{"formula": "wurtzite-derived magnesium germanium nitride", "case": "(100) slab, 8.3 Å thick layer", "xc": "DFT-LDA", "ionization energy [eV]": 5.0}
{"formula": "ScAlCTe", "sg": "R3m", "case": "(11-20) surface, 15.2 Å film", "xc": "DFT (PBE)", "ionization energy [eV]": 4.5}